Compound  Symmetry  System  Functional  γ_surf [J/m^2]
Li4Pr3Ge4 (lithium praseodymium germanide)  Immm, #71  (001) facet  r²SCAN  1.10
Rh-Pb compound Rh3Pb7  Im-3m, #229  (100) facet  r²SCAN  0.53